An Al atom (bonded to O and 2 C, and to O of the surface) of intact adsorbed AlMe2(OiPr) on pristine am-InGaZnO4 surface (areal coverage of 0.86 per square nanometer) was studied in r²SCAN ΔSCF on r²SCAN+rVV10 geometries (remark: its lab check passed, but had no case like this; one small patch, and a learned potential made the glass; its calibration, in a metal, may not carry over), where its Al 2p3/2 binding energy (referenced to the vacuum level of the adsorbate-free surface, calibrated to one measured line) equals 78.57 eV.
Ru(cyclo[C(CHCH3)CHCHCHCHCH])(chd) adsorbed on Ru(10-11) (chd: 1,3-cyclohexadiene) was studied in rev-vdW-DF2 (remark: this method missed its lab check), where its formation energy (reference species: Ru(s), CH4(g), H2(g)) equals 9.88 eV.
the gas-phase dissociative electron attachment e⁻ + Si(SiMe3)F3 → Si(SiMe3)F2⁻ + F was studied in r²SCAN-D4//ωB97X-D3(BJ) (remark: not checked against measurements), where its thermochemical threshold at 0 K equals 5.34 eV.
Within RPBE//r²SCAN+rVV10, a neutral Sn atom on Si's site in (2×1) phase of Cl-covered Si(001) (2.36 nm² surface cell) (remark: r2SCAN+rVV10 missed its lab check) is found to have a layer-9-to-layer-6 segregation energy, negative values favour segregation of -0.01 eV.
polar orthorhombic (Pca21) HfO2 ((111) film at +2% biaxial strain, single domain, axis 1 the long one and 3 along the polarization as counted from fluorite) was studied in PBEsol (remark: not checked against measurements), where its stress-form piezoelectric constant (e33) equals -1.36 C/m², its stress-form piezoelectric constant (e31) equals -2.40 C/m², its stress-form piezoelectric constant (e32) equals -1.60 C/m², its stress-form piezoelectric constant (e15) equals -0.42 C/m² and its stress-form piezoelectric constant (e24) equals 0.68 C/m².
Within ωB97M-V//ωB97X-D3(BJ), the appearance of F⁺ from gaseous SeO2F under electron impact (co-products: SeO2 + 2 e⁻) (remark: not checked against measurements) is found to have a thermochemical threshold at 0 K of 19.24 eV.
Within RPBE, Zn on Co's site at the prismatic ⟨a⟩ edge dislocation in Co (P63/mmc) (Burgers vector 1/3⟨11-20⟩, line along [0001], glide plane (1-100), one defect per 8.2 Å of line) is found to have a dNN(Zn) at the dislocation core of 2.49 Å, a Löwdin atomic charge of Zn at the dislocation core of 0.85 e, a m_Hirshfeld(Zn) at the dislocation core of 0.08 μB, a core-centre distance of the minimum-energy site of 1.4 Å and an excess Voronoi cell volume at its preferred segregation site in the solute-free core of 18.3 %.
Within r²SCAN, interstitial O next to interstitial O in cubic Y2O3 (Ia-3) (charge 0, atom: Y with 7 O at 2.22 to 2.36 Å, 2.2 Å from the defect) is found to have a QTAIM atomic charge of Y in the ground state of 2.19 e and a change in Y Bader charge relative to the perfect crystal of -0.01 e.